First-principles data

Within rev-vdW-DF2, an ordered monolayer of the thiol C12H26S (R-SH → RS* + ½ H2, R = dodecyl) on bare Cu(110) substrate (remark: this kind of calculation missed its lab check; without the metal adatoms that real thiolates bind) is found to have a packing density with the lowest energy per molecule among 3.72, 4.46 and 5.58 of 5.58 molecules/nm².